Crystal  Space group  Case  Method  net Bader charge on O in the ground state [e]  Change in O Bader charge relative to the perfect crystal [e]
monoclinic HfO2  P21/c  barium-sulfur pair (Ba(Hf)–S(O)), charge 0, on the O site with 3 Hf at 2.04 to 2.14 Å, atom: O with 2 Hf at 1.99 to 2.02 Å and 1 Ba at 2.62 Å, 2.6 Å from the defect  r²SCAN  -1.28  0.01